formula	system	method	remark	principal ¹⁷O hyperfine value (smallest in size) [MHz]	principal ¹⁷O hyperfine value (middle in size) [MHz]	principal ¹⁷O hyperfine value (largest in size) [MHz]	core-polarization part of the isotropic ¹⁷O hyperfine coupling [MHz]
m-hafnium(IV) oxide	O-site S paired with Hf-site Sr, charge -1, spin 1/2, on the O site with 3 Hf at a mean 2.08 Å, about C1 symmetry, nucleus: O with 3 Hf at 2.06 to 2.25 Å and 1 S at 2.33 Å, 2.33 Å from the atom with the most spin	HSE06	this charge is never the stable one	-10.8	-11.6	-154	40.8